DFT results

PBEsol (partly with r2SCAN force constants) + T-matrix and Boltzmann transport gives a carbon-for-aluminum substitution in corundum (Al2O3) (-1 charge state, 1 × 10²⁰ defects per cm³, excluding scattering by free carriers, isotropic average) (remark: the same calculation in r2SCAN missed its lab check on dopants that give free carriers; the defect's scattering is probably a little low) a κL (300 K, defect IFC perturbation only) of 27.1 W/(m K).

PBEsol (partly with r2SCAN force constants) + T-matrix and Boltzmann transport predicts that a cobalt-for-indium substitution in GaInZnO4 (R3m, no. 160) (ordered model, q = +1, 1 unpaired electron(s), no phonon–free-carrier scattering, 1×10²⁰ cm⁻³ defects, direction-averaged) (remark: the same calculation in r2SCAN missed its lab check on dopants that give free carriers; the defect's scattering is probably a little low; leaves out scattering by the defect's spin or reorientation; the change in the bonds probably reaches beyond the atoms calculated; the real, disordered material conducts heat much less well; sensitive to a small gap between the defect's levels) has a κL (300 K, defect IFC perturbation only) of 20.3 W/(m K).